DFT results

formula & system & functional & remark & result \\
\hline
free-standing (211) slab of antipolar orthorhombic (Pbca) ZrO$_2$ with 5 cation layers & hkl in the 10.1 × 5.3 × 5.1 Å cell setting, O → 2 F substitution at a coverage of 4 per 91 Å² on each surface & r2SCAN on r2SCAN+rVV10 geometries & not checked against measurements & surface energy (mean of both faces, relative to the crystal and free HF and H2O at 0 K) -0.29 J/m2; energy relative to the bulk monoclinic (P21/c) phase and free HF and H2O at 0 K -43.7 meV per cation; energy of the crystal that it was cut from relative to the bulk monoclinic (P21/c) phase 39.8 meV per cation; energy change from the bare film (per O replaced by 2 F, taking up HF and giving off H2O, negative if favorable) -2.184 eV; magnitude of the difference between its faces' vacuum levels 0.00 eV \\
free-standing (100) slab of polar orthorhombic (Pca21) Hf$_{0.5}$Zr$_{0.5}$O$_2$ with 4 cation layers & polar axis along c, alternating Hf and Zr planes, 2 H$_2$O adsorbed per 26 Å² surface cell on each side & LDA on r2SCAN+rVV10 geometries & the same calculation in r2SCAN+rVV10 missed its lab check & surface energy (mean of both faces, relative to the crystal and free H2O at 0 K) -0.48 J/m2 \\